DFT results

We ran SCAN0 on cubic BaSrLuFeO6 [F-43m] and found that its net spin moment is 0.30 μB per atom.
We ran LDA on trigonal calcium astatide [P-3m1] and found that its direction-averaged hole mass mh (harmonic mean) is 0.580 m_e.